Simulation summary

SrHgSn in P63/mmc, gap: HSE06, wavelength: 207, period: 100, width: 30, height: 150 | Meep, on r2SCAN+rVV10 | wire-grid polarisation extinction ratio for 207 nm light: 15.6 dB | wire grid polarizer transmission (207 nm): 31 %